Y2Ni4AuGe3 (P-4m2)
functional: r2SCAN
elastic shear modulus: 32.9 GPa
Young's modulus: 91.3 GPa
Poisson's ratio σ: 0.39
ρ_calc: 8.47 g/cc
bulk modulus under hydrostatic loading: 132 GPa
universal anisotropy index A^U: 1.6

VPt (P4/mmm, No. 123)
functional: r2SCAN
elastic shear modulus: 137 GPa
Young's modulus: 341 GPa
Poisson's ratio σ: 0.25
ρ_calc: 14.4 g/cc
bulk modulus under hydrostatic loading: 222 GPa
universal anisotropy index A^U: 0.93

FePt9Ga2 (P4/mmm, No. 123)
functional: r2SCAN
elastic shear modulus: 85.1 GPa
Young's modulus: 229 GPa
Poisson's ratio σ: 0.34
ρ_calc: 18.2 g/cc
bulk modulus under hydrostatic loading: 243 GPa
universal anisotropy index A^U: 0.23

CaInBi2 (P4/mmm, No. 123)
functional: r2SCAN+rVV10
elastic shear modulus: 14.0 GPa
Young's modulus: 37.3 GPa
Poisson's ratio σ: 0.33
ρ_calc: 7.96 g/cc
bulk modulus under hydrostatic loading: 35.7 GPa
universal anisotropy index A^U: 1.8